Simulation summary

crystal & symmetry & case & functional & result \\
\hline
boron nitride (BN) & F-43m, #216 & magnesium on the boron site paired with silicon on the boron site, net charge +1, electron spin 1/2, roughly Cs local symmetry & DD-PBE0 on HSE06 geometries & spin population summed over all B atoms -0.01 electrons; spin population summed over all Mg atoms 0.03 electrons; spin population summed over all N atoms 0.98 electrons; spin population summed over all Si atoms 0.00 electrons \\
zircon-type hafnium silicate & - & boron on the silicon site paired with a missing oxygen atom, net charge +2, electron spin 1/2, roughly Cs local symmetry & PBEsol on HSE06 geometries & spin population summed over all B atoms -0.01 electrons; spin population summed over all Hf atoms -0.01 electrons; spin population summed over all O atoms 1.02 electrons; spin population summed over all Si atoms 0.00 electrons \\